Computed values

Task: estimate the optPBE-vdW result for In3AgAs2S2 (space group P-4m2, No. 115).
Answer: ΔHf -0.35 eV/atom

Task: estimate the PBEsol result for Al3GaAs2PSb (space group Pm, No. 6) ((001)-plane biaxial strain: +1%, cell clamped out of plane) (remark: without LO-TO splitting).
Answer: highest Γ-point phonon frequency 397 1/cm

Task: estimate the HISS+SOC result for D022 Al3Ta (space group I4/mmm, No. 139) (+1% (001) biaxial strain) (remark: without LO-TO splitting).
Answer: highest Γ-point phonon frequency 359 1/cm

Task: estimate the LC-ωPBE result for SnSb2Te4 (space group R-3m) (-1.5% uniaxial strain along [1-100]).
Answer: calculated minimum vertical band gap 3.476 eV

Q: What does PBEsol+DMFT give for VTa5C6 (space group P-3m1, No. 164)?
A: The long-time d-shell moment in the paramagnet (maximum over sites) is 0.190 μB, the max. instantaneous d moment is 1.773 μB and the quasi-particle mass in units of the bare band mass is 1.089.

Task: estimate the r2SCAN result for ordered AlP0.25As0.75 (space group R3m, No. 160) (+1% (0001) biaxial strain).
Answer: strain energy Es 2.454 meV atom⁻¹ and avg. in-plane stress (+ = tension) 1.750 GPa

Q: What does SG4 give for RbFrSe4 (space group C2/m, No. 12)?
A: The near-Fermi-level density of states (DOS, window half-width ≈ 0.4 eV) is 0.424 states/eV per atom.

Q: What does r2SCAN give for cubic perovskite HfSnO3?
A: The harmonic average of the effective mass of holes over crystal directions is 0.419 m₀ and the highest zone-center phonon frequency of the computed cell is 581.0 1/cm.